{"formula": "zinc blende GaN", "xc": "r²SCAN+D4", "average high-frequency dielectric constant": 5.456, "directionally averaged long-wavelength refractive index": 2.336, "birefringence (n_e − n_o)": 0.000, "experiment": "electronic permittivity 5.35 (zinc blende, single crystal, 300 K), refractive index 2.5 (zincblende, at 413 nm)"}
{"formula": "tetragonal ZrOS", "sg": "I-4m2", "xc": "BLYP", "computed E_g [eV]": 0.3}